Calculated properties

| Crystal | Symmetry | Method | Volume per atom [Å³ per atom] |
|---|---|---|---|
| ordered GaP0.5As0.5 | R-3m, No. 166 | GFN1-xTB (tight binding) | 24.4 |
| ScY2N3 | Immm, No. 71 | DFT-PBEsol | 13.3 |